Simulation summary

[DFT (r2SCAN)] Mg4NiPd2 (space group R-3m): unscreened free-carrier plasma energy ħω_p = 5.54 eV, unscreened plasma energy (minimum over polarisation directions) = 5.45 eV, lowest plasmon frequency = 7.19 eV, plasmonic figure of merit −ε′/ε″ at 633 nm = 0.76, α_s (opaque sample) = 28 %, daylight transmittance of a 10 nm film = 31 %
[r2SCAN+rVV10] Cs3H2I3 (space group P-1): avg. Bader charge (Cs) = 0.82 e, avg. Bader charge (H) = -0.03 e, avg. Bader charge (I) = -0.80 e
[DFT (r2SCAN)] Ru3Se8 (space group R-3, #148) (remark: metallic, and in good metals electrons carry most of the heat): B/G ratio = 1.35, speed of longitudinal sound waves = 4.93 km/s, transverse sound velocity = 3.01 km/s, average speed of sound = 3.32 km/s, T_Debye = 366 K, theoretical minimum κ_L = 0.83 W/mK
[r2SCAN+rVV10] NaRb2S4U (space group P2/m, #10): absolute local spin moment on U including SOC = 1.07 μB
[DFT (r2SCAN)] Cu4PtZr (space group F-43m, #216): atomic volume = 13.4 Å³ per atom
[r2SCAN+rVV10] BrClH2Rb4 (space group P2/m, #10): enthalpy of formation = -1.19 eV atom⁻¹
[DFT (r2SCAN)] Ba2Sn3 (space group Cmce, #64): mean imaginary dielectric constant ε₂ due to interband transitions at wavelengths of 800 to 2500 nm = 22
[DFT (r2SCAN)] BaRh5Sb3 (space group Cmcm, #63): avg. Bader charge (Ba) = 1.33 e, avg. Bader charge (Rh) = -0.45 e, avg. Bader charge (Sb) = 0.31 e
[hybrid DFT (HSE06)] F5TeTl (space group Pnma, #62): calculated minimum direct energy gap = 6.13 eV, calculated E_g (with SOC) = 5.64 eV, calculated direct gap E_g,dir with spin-orbit coupling included = 5.99 eV
[DFT (r2SCAN)] Cu16MgY2 (space group R3m, #160): Y-4d N(E_F) per eV per Y atom = 1.08, Cu-3d N(E_F) per eV per Cu atom = 0.12
[r2SCAN+rVV10] Ba3Sn2Sb4 (space group C2/m): atomic volume = 36.6 Å³ per atom
[r2SCAN+U] FeGaLa2O6 (space group P21/c, #14): dE_g/dP = -7.5 meV/GPa, calculated bandgap volume deformation potential α_V = 1.31 eV, calculated change in the smallest direct energy gap per unit volumetric strain = 1.31 eV, log-log slope of magnetic moment versus volume = 0.03, bulk modulus B = 176 GPa
[DFT (r2SCAN)] Gd2O5Re (space group P4/n, #85): effective mass of holes in the a–b plane = 3.5 m_e, m_h* (∥ c) = 1.8 m_e
[hybrid DFT (HSE06)] NiInGaF6 (space group P312): calculated minimum direct energy gap = 4.44 eV
[DFT (r2SCAN)] PtSi3Y3 (space group C2/m, #12): elastic tensor component C44 = 76.3 GPa, elastic tensor component C55 = 57.0 GPa, elastic tensor component C66 = 70.7 GPa, elastic tensor component C15 = 2.1 GPa, elastic tensor component C25 = 5.5 GPa, elastic tensor component C35 = 10.2 GPa
[DFT (r2SCAN)] AgCa2 (space group C2/m, #12): atomic volume = 32.0 Å³ per atom